Crystal & Symmetry & System & Method & Mean distance from P to its 4 nearest neighbours [Å] & Mean distance from As to its 4 nearest neighbours [Å] \\
\hline
In2GaAlAs2P2 & Cm & (2,2) superlattice & PBEsol & 2.466 & 2.537 \\